First-principles data

zinc-blende CSi, nickel-on-silicon substitution, 3C polytype, charge +1, spin 1/2, about C3v symmetry, nucleus: Ni with 4 C at 1.92 to 1.93 Å, part of the defect and with the most spin by DD-PBE0 on HSE06 geometries (remark: transition-metal guests' couplings missed their lab check; the orbital term is left out, and may be large) → ⁶¹Ni anisotropic hyperfine interaction constant b (A∥ = a + 2b) -45.1 MHz
Si, nickel–tin complex (Ni_{i}–Sn_{Si}), charge +1, spin 1/2, about Cs symmetry, nucleus: Ni with 5 Si at 2.26 to 2.38 Å and 1 Sn at 2.52 Å, part of the defect and with the most spin by DD-PBE0 on HSE06 geometries (remark: transition-metal guests' couplings missed their lab check; sensitive to the k-mesh; the orbital term is left out, and may be large) → ⁶¹Ni anisotropic hyperfine interaction constant b (A∥ = a + 2b) 16.6 MHz